DFT results

The (010) facet of GaAl2In3P3As3 (Cm, monoclinic) (6.1 Å thick film) was studied in DFT (PBEsol), where its surface formation energy equals 0.79 J/m2.

The (11-20) facet of BiGaCu2 (P-6m2, hexagonal) (8.1 Å thick film) was studied in PW91 (remark: doubtful: it includes the strain energy of another functional's geometry), where its surface formation energy equals 0.55 J/m2.

Within DFT (PBE), the (111) facet of antifluorite magnesium stannide (Fm-3m, cubic) (3.9 Å thick film) (remark: doubtful: it includes the strain energy of another functional's geometry) is found to have a surface formation energy of 0.50 J/m2.

The (11-20) facet of ordered Zr0.5Ti0.5N (R-3m, rhombohedral) (4.7 Å thick film) was studied in DFT (PBEsol), where its surface formation energy equals 2.96 J/m2.

The (001) facet of SnCu2Ag (Cmcm, orthorhombic) (8.8 Å thick film) was studied in DFT (LDA) (remark: doubtful: it includes the strain energy of another functional's geometry), where its surface formation energy equals 1.06 J/m2.

The (100) facet of D022 InPd3 (4.1 Å thick film) was studied in DFT (PBEsol), where its surface formation energy equals 1.64 J/m2.

The (11-20) facet of Al5Ni2 (R-3m, rhombohedral) (7.0 Å thick film) was studied in revPBE (remark: doubtful: it includes the strain energy of another functional's geometry), where its surface formation energy equals 1.36 J/m2.

The (11-20) facet of CuPt-type In0.5Al0.5P (8.0 Å thick film) was studied in DFT (PBEsol), where its surface formation energy equals 0.78 J/m2.

The (0001) facet of ruthenium (10.7 Å thick film) was studied in DFT (LDA), where its surface formation energy equals 3.22 J/m2.

The (10-10) surface of wurtzite ZnSe (P63mc) (10.5 Å film) was studied in DFT (PBE), where its surface formation energy equals 0.28 J/m2. In the lab, ZnSe (F-43m) shows a surface energy of 0.6 J/m² ((110) face, fracture energy, fracture experiments).

Within PW91, the (010) facet of CoReP (Pnma, orthorhombic) (7.5 Å thick film) (remark: doubtful: it includes the strain energy of another functional's geometry) is found to have a surface formation energy of 2.30 J/m2.

The (001) surface of CoNiAl2 (P21) (4.6 Å film) was studied in DFT (PBEsol), where its surface formation energy equals 2.14 J/m2.

The (11-20) facet of chromium nitride (P-6m2, hexagonal) (4.0 Å thick film) was studied in DFT (PBEsol) (remark: doubtful), where its surface formation energy equals 3.05 J/m2.

The (10-10) facet of δ2-molybdenum mononitride (10.0 Å thick film) was studied in DFT (PBE) (remark: doubtful: it includes the strain energy of another functional's geometry), where its surface formation energy equals 1.39 J/m2.

The (11-20) facet of ordered InP0.4As0.6 (R3m, rhombohedral) (8.6 Å thick film) was studied in DFT (PBE), where its surface formation energy equals 0.47 J/m2.

Within DFT (PBEsol), the (001) facet of high-temperature clinoenstatite (magnesium metasilicate) (4.9 Å thick film) is found to have a surface formation energy of 1.10 J/m2.